DFT results

At the rigid-ion Morse (force field) level, Mg2ZnO3 (Immm) shows a V/N of 9.4 Å^3/atom.

At the HSE06+D3(BJ) level, a neutral As vacancy defect (site 3 of 3) in Al4As3Sb (P3m1) (calculated in a cell of 32 atoms) (remark: doubtful) shows a net magnetic moment of the simulation cell (spin only) of 0.500 μB and a largest atomic spin magnetic moment of 0.054 μB.

According to PBEsol, Bi incorporated on the Sb sublattice in Ga4Al2As5Sb (Pm) (on 1 of 4 sublattice sites) has a cell parameter a of 7.054 Å, a lattice parameter b of 4.063 Å, a c of 9.978 Å, an average of the 4 shortest interatomic distances from the doping site of 2.654 Å and a relative change in volume per atom of 0.557 %.

At the r²SCAN+rVV10 level, TaZrTe3S (Pm) shows a mean density of states in a window of roughly ±0.4 eV centred on E_F of 0.469 states/eV per atom.

According to PBEsol, the (110) face of LaBi2 (Cmce) (9.2 Å thin film) has a mean density of states in a window of roughly ±0.2 eV centred on E_F of 0.814 states/eV per atom.

At the HSE06 level, a two-dimensional (2D) nanosheet of GeBi2Te4 (R-3m) (number of layers: 2) shows a calculated band gap of 1.10 eV. As measured, bulk GeBi2Te4 (R-3m) has a band gap of 0.18 eV.

At the PET-OMat-S (machine-learned potential) level, neutral antisite C on the Si sublattice (site 3 of 7) in Si7C (Cm) (C-rich environment, 32 atoms per supercell) shows an E_f of 2.40 eV.

At the PBE level, the (010) surface of NbWSi4 (P21/m) (6.9 Å film) (remark: doubtful: it includes the strain energy of another functional's geometry) shows a surface energy γ of 2.14 J m⁻².

At the PBEsol level, a neutral Sn vacancy defect in Sn3Ge3N8 (R-3m) (calculated in a cell of 28 atoms) (remark: doubtful) shows a calculated largest eigenvalue gap in the neighborhood of the Fermi level of 0.219 eV.

At the r2SCAN level, AlIn3Ga4Sb8 (Cm) (remark: doubtful: it includes the strain energy of another functional's geometry) shows an energy relative to the composition-weighted average of InGaSb2 and AlGaSb2 in their Cm forms of 4.382 meV/atom.

At the SevenNet-l3i5 (machine-learned potential) level, a neutral As vacancy defect in InAlPAs (Cc) (32-atom host supercell, chemical potentials taken from the elemental phases) shows an E_f of 2.79 eV.

According to LDA (VWN), rock-salt zirconium mononitride has a mean density of states in a window of roughly ±0.4 eV centred on E_F of 0.337 states/eV per atom.